crystal & space group & case & method & remark & result \\
\hline
am-Ga$_2$O$_3$ & - & O atom (bonded to 3 Ga; 2.92 Å from the defect) at an O vacancy holding two H (charge 0; as two H on metals; the missing O was bonded to 3 Ga; nearest metals Ga at 1.7 Å, Ga at 2.1 Å, Ga at 2.9 Å, Ga at 3.2 Å and Ga at 3.5 Å) & LAK on r2SCAN geometries & such values missed their lab check; a learned potential made the glass & ¹⁷O NMR quadrupolar coupling parameter C_Q 5.30 MHz \\
GaSb (space group F-43m) doped with 2.7×10²⁰ cm⁻³ Si occupying 1.56% of the Ga sublattice & - & periodically repeated neutral impurity, at the pure host's r2SCAN+rVV10 lattice constants, SOC not included & TASK on r2SCAN geometries & not checked against measurements; the sampled k-points may miss some valleys & penetration of the Fermi level into the conduction band of the impurity-free host with as many electrons in a uniform positive background 0.427 eV \\
a 4-atom In cluster on monolayer MoSe2 & - & lowest form found, unreacted with the surface & HSE06+D3(BJ)//r2SCAN+rVV10 & the same calculation in r2SCAN+rVV10 missed its lab check & per-atom dissociation energy of the supported cluster into isolated adatoms 0.34 eV; cluster binding energy per atom with respect to atoms in vacuum (> 0 if bound) 1.86 eV; E$_{frag}$ (2 + 2 atoms, fragments adsorbed) 1.24 eV \\
quartz-type GeO$_2$ & - & hydrogen interstitial paired with nitrogen incorporated on the oxygen sublattice, most favourable atomic arrangement for each defect charge & DFT-r2SCAN & not checked against measurements & relaxation volume of the defect with charge +1, electron chemical potential at the VBM 0.9 Å3; relaxation volume ΔV$_{rel}$ of the +1 charge state, Fermi energy at the conduction band edge 7.6 Å3 \\
MoF6 adsorbed on bare hexagonal La2O3(0001) & - & coverage 0.83 per nm², reacted: split into MoOF5 (with O from the surface, on La) and F (on La), 1 Mo-F bond opened & HSE06-D3//r2SCAN+rVV10 & not checked against measurements; other products may be lower & adsorption energy with surface reaction, referenced to the gas-phase molecule (exothermic negative) -4.18 eV \\
NH$_2$/NH-terminated β-Si$_3$N$_4$(0001) (6.0 NH$_2$ nm⁻², 6.0 NH nm⁻²) & - & band of the antisymmetric deformation of CH3 bonded to N (mixed with the antisymmetric deformation of CH3 bonded to C; 2 modes per cell) at the reacting site after the step N-Hf(NH2)(NEtMe)2* + NH3 → N-Hf(NH2)2(NEtMe)* + HNEtMe (earlier: Hf(NEtMe)4 binds at N-H and loses NEtMe as HNEtMe, then NH3 replaces the grafted group's NEtMe with NH2, releasing HNEtMe), in-plane cell area of 1.5 nm² & r2SCAN+rVV10 & such values missed their lab check in r2SCAN+rVV10; the product may have lower forms & intensity-weighted average harmonic wavenumber 1484 1/cm; harmonic vibrational frequency upon H-to-D isotopic substitution 1066 1/cm \\
4H-SiC & P6$_3$mc & vanadium incorporated on the silicon sublattice paired with aluminum incorporated on the silicon sublattice, 4H host, one h and one k site of the Si sublattice, -1 charge state, spin-1/2, near-Cs symmetry & DD-PBE0 on HSE06 geometries & - & net unpaired spin on all aluminum atoms combined 0.00 electrons; net unpaired spin on all carbon atoms combined -0.05 electrons; net unpaired spin on all silicon atoms combined 0.07 electrons; net unpaired spin on all vanadium atoms combined 0.98 electrons \\
clean TiN(100) & - & C atom (bonded to 3 H and Al) of intact adsorbed AlMeCl2, surface coverage 0.86 nm⁻² & RPBE ΔSCF on r2SCAN+rVV10 geometries & its lab check passed, but had no case like this & binding energy of the C 1s photoemission line (zero at the Fermi level, calibrated using one measured line) 284.53 eV \\
alpha-cristobalite SiO$_2$ (101) surface carrying 4.9 × 10¹⁴ single silanols/cm² & - & band of the Zr-O stretch of OH bonded to Zr (the lower in wavenumber of 2 such; 2 modes per cell) at the reacting site before the step Zr-O-H* + Hf(NMe2)4 → Zr-O-Hf(NMe2)3* + HNMe2 (earlier: ZrCl4 binds at O-H and loses Cl as HCl, then H2O replaces the grafted group's Cl with OH, releasing HCl (three times)), in-plane cell area of 1.6 nm² & r2SCAN+rVV10 & not checked against measurements; less sure, as it couples to atoms that were held & infrared intensity per cell for polarization perpendicular to the surface 1.1 km/mol \\
gallium zinc oxide (amorphous, 2 Ga per 1 Zn) & - & Zn atom (bonded to 4 O at 1.89 to 2.12 Å), defect-free, melt-quenched sample 6 & LAK on r2SCAN geometries & such values missed their lab check; a learned potential made the glass; the sign means little, as η is near 1 & ⁶⁷Zn quadrupolar coupling constant C_Q 17.9 MHz \\
CC(O)O on O-precovered Ru(10$\bar{1}$5) (14.8 O/nm²) & - & in-plane cell area 1.35 nm² & rev-vdW-DF2 & the layer rearranges into a higher form than its reference, and a lower one may exist; the search may have missed a lower arrangement of the layer & net charge of the adsorbed species by Bader analysis -0.95 e; adsorption-induced work function change 0.30 eV; upper end of the adsorbate's harmonic vibrational spectrum 1695 1/cm \\
amorphous In-Ga-Zn oxide (In:Ga:Zn = 3:2:1) & - & O atom (bonded to 4 In; 3.36 Å from the defect) at an O vacancy holding one H (charge -1; as H on metal; the missing O was bonded to 3 In; nearest metals In at 1.9 Å, In at 2.0 Å, In at 2.4 Å, In at 3.0 Å and Ga at 3.5 Å) & LAK on r2SCAN geometries & such values missed their lab check; a learned potential made the glass; metals trap two of the electrons, and in HSE06 such forms are almost never as stable as charge +1 & ¹⁷O NMR quadrupolar coupling parameter C_Q -2.07 MHz \\
N dangling bond + F, backed by two Si, near the interface of Si$_3$N$_4$ on polar GaN faces & - & 1.8 Å inside the a-Si$_3$N$_4$ layer, measured from interface 2 with the N-face (000$\bar{1}$) of GaN & DFT-r2SCAN & one site in one model; the site was built around H, so may be tight; a lower structure may be missing; the passivant doesn't stay bonded at the defect; the defect moves or rebonds away from this site; not checked against measurements & energy change upon passivation, with atoms supplied by or released as F$_2$ molecules and the Fermi energy at the center of the GaN bandgap (negative when exothermic) -2.64 eV; ΔE$_{pass}$ for HF → 1/2 H$_2$ passivation (exothermic < 0), E$_F$ at midgap of GaN 0.18 eV \\
amorphous SiO2 on amorphous InGaZnO4 & - & O vacancy (charge 0; 3.2 Å into the amorphous SiO2 from the interface; nearest its centre are Si at 1.3 Å, Si at 1.4 Å and O at 2.2 Å) in a stack & PBEsol on HSE06 geometries & atoms' shifts narrowly missed their lab check; one small model of the interface & initial-state contribution to the defect-induced Si 2p binding-energy shift of an atom 1.3 Å from the defect's center -0.13 eV; initial-state contribution to the defect-induced Si 2p binding-energy shift of an atom 1.4 Å from the defect's center -0.11 eV; initial-state contribution to the defect-induced O 1s binding-energy shift of an atom 2.2 Å from the defect's center 0.10 eV; initial-state ΔBE(O 1s) due to the defect (single atom, 3rd highest ΔBE of 3 site types 2.5 Å from defect center) -0.06 eV; defect-induced O 1s core-level binding energy shift (initial-state approximation, single atom at 2.5 Å from the defect centre, 2nd highest in value of 3 groups there) 0.03 eV; initial-state ΔBE(O 1s) due to the defect (single atom, highest ΔBE of 3 site types 2.5 Å from defect center) 0.09 eV \\
gas-phase oxidative addition Ru(PhEt) + SiHCl3 → RuH(SiCl3)(PhEt) & - & PhEt: ethylbenzene & ωB97X-D3(BJ) & - & R_Si–H (reacting bond in reactant 2) 1.47 angstrom; Mayer bond order of the reacting Si-H bond in the second reactant 0.94; Hirshfeld partial charge on the Si atom of the second reactant 0.35 e \\
BN & F-43m & Be on B's site next to C on N's site, in its lowest form at each charge & DD-r2SCAN & not checked against measurements & relaxation volume of the defect with charge -1, electron chemical potential at the VBM 4.8 Å3; relaxation volume ΔV$_{rel}$ of the -1 charge state, Fermi energy at the conduction band edge 4.2 Å3; rate of change of the formation energy with equibiaxial tensile strain in (001), charge -1, Fermi level at the top of the valence band -194 meV/%; strain derivative of the defect formation energy for uniaxial stress along [110] (tensile strain positive), charge state -1, E$_F$ at the VBM, minimum over defect orientations -120 meV/%; maximum strain derivative of the defect formation energy over orientations, uniaxial tension along [110], charge state -1, Fermi level at the VBM -76 meV/% \\
cubic Si & Fd$\bar{3}$m & cleavage through a sheet of As on Si sites in the (111) plane, As coverage of the plane 7.8 atoms nm⁻² or 1 per primitive 1×1 cell, no net cell charge, cleavage through a 2.36 Å interlayer gap & DFT-r2SCAN & the guests' form in the crystal is probably only metastable & normal traction T$_n$ at rigid opening δ = 0.25 Å 7.35 GPa; normal traction T$_n$ at rigid opening δ = 0.45 Å 5.90 GPa; normal traction T$_n$ at rigid opening δ = 0.65 Å 4.62 GPa; normal traction T$_n$ at rigid opening δ = 0.9 Å 3.13 GPa; normal traction T$_n$ at rigid opening δ = 1.4 Å 0.92 GPa; normal traction T$_n$ at rigid opening δ = 2.2 Å 0.43 GPa \\
amorphous In-Ga-Zn oxide (In:Ga:Zn = 2:1:2) & - & 14 O atoms (those within 4 Å of the defect) at an O vacancy holding one H (charge -1; as H on metal; the missing O was bonded to 3 In and 1 Zn; nearest metals In at 1.8 Å, In at 2.2 Å, Zn at 2.2 Å, In at 2.3 Å and Zn at 3.7 Å) & DFT-r2SCAN & not checked against measurements; a learned potential made the glass; it may ionize in a larger cell; metals trap two of the electrons, and in HSE06 such forms are almost never as stable as charge +1; without the cell's charged background, about 0.2 eV higher per unit of positive charge & average initial-state O 1s core-level binding energy shift relative to the same atoms in the defect-free structure -0.09 eV \\
cubic Al$_2$Pt & Fm$\bar{3}$m & carbon interstitial, C on the Pt site with the host atom pushed off it, p(CH$_4$) = p(H$_2$) = 1 bar, assuming no compound formation & PBEsol on rescaled r2SCAN geometries & not checked against measurements; the lowest interstitial has a host atom off its site, which may take a high barrier to reach; in the undisturbed crystal it would dissolve less, bind to vacancies more strongly and perhaps move faster & log10 of the carbon solubility (atoms per host atom) at 100 °C -34.6; log10 of the carbon solubility (atoms per host atom) at 400 °C -16.1; log10 of the carbon solubility (atoms per host atom) at 800 °C -7.3 \\
Hf$_{0.25}$Zr$_{0.75}$O$_2$:Ca (Pca2₁, 6.25% cation-site substitution, 3.12% of O sites vacant for charge balance) & - & unstressed, one Zr$_{23}$Hf$_7$Ca$_2$O$_{62}$ special quasi-random structure, single-domain, long axis labelled 1, positive 3 along the polarization relative to the fluorite parent phase & DFT-PBEsol & not checked against measurements & stiffness matrix element C11 338 GPa; stiffness matrix element C22 350 GPa; stiffness matrix element C33 355 GPa; stiffness matrix element C23 123 GPa; stiffness matrix element C13 114 GPa; stiffness matrix element C12 140 GPa \\
aqueous oxidation of the Si-Si bond of Si(NH2)3-SiH3 (a cluster model of silicon-rich nitride) by H2O2 & - & explicit solvation by 3 extra waters, 1 molar etchant, oxidation in more than one elementary step & PBE0-D3(BJ)/SMD//B3LYP-D4 & this method missed its lab check & reactant-complex free energy at 25 °C, referenced to the free reactants 3.1 kJ/mol; free energy of the Si–O bond-forming transition state TS1 relative to the isolated reactants at 25 °C 46.9 kJ/mol; ΔG(INT) vs. separated reactants (adduct, 25 °C) -9.5 kJ/mol; Gibbs free energy of TS2 (Si–O bond formation, Si–Si and O–O bond cleavage) relative to the separated reactants at 25 °C 20.2 kJ/mol; G(product complex) − G(separated reactants) at 25 °C -556.2 kJ/mol \\
reaction Cu(P(CH3)3)(Cp)* → Cu(P(CH3)3)* + (Cp)* on Al-terminated θ-CuAl2(001) precovered with 16.4 H per nm² & - & in-plane cell area 1.83 nm² & harmonic transition-state theory on rev-vdW-DF2 & this method missed its lab check on clean surfaces' barriers; the surface itself rearranges; the layer rearranges into a higher form than its reference, and a lower one may exist; the saddle has no imaginary mode on a rigid slab; may include a further rebuilding of the surface; may be too fast, as any rise to the separated fragments isn't counted & log10(k$_f$/s⁻¹) at 200 °C 11.7; log10(k$_f$/s⁻¹) at 300 °C 12.2; log10(k$_f$/s⁻¹) at 400 °C 12.6 \\
Si$_2$H$_6$* → SiH$_3$SiH$_2$* + H* over Si-terminated CoSi$_2$(111) in the presence of 1.8 PF$_3$ per nm² & - & in-plane cell area 1.12 nm² & RPBE//rev-vdW-DF2 & not checked against measurements; an adsorbed state may be short-lived & reaction energy with each species adsorbed separately -0.66 eV \\
reaction Cu(CH3CH(CH2)CH3)* → Cu(CH3C(CH2)CH3)* + H* on Al/Cu-terminated η2-CuAl(001) (axes b < c < a) & - & - & harmonic transition-state theory on optB88-vdW//rev-vdW-DF2 & the same calculation in rev-vdW-DF2 missed its lab check on barriers; the barrier may be too low, as DFT didn't follow the whole path & log10(k$_f$/s⁻¹) at 200 °C 5.1; log10(k$_f$/s⁻¹) at 300 °C 6.5; log10(k$_f$/s⁻¹) at 400 °C 7.5; common logarithm of the rate constant of the back reaction in s⁻¹ per site, at 300 °C and unit coverages 7.8 \\